First-principles data

[PET-OMAD-S (machine-learned potential)] LaZnPO in P4/nmm, tetragonal, under biaxial strain of +1% in the (100) plane, other dimensions fixed: lowest optical phonon frequency at Γ (imaginary shown as negative) = 34.26 cm-1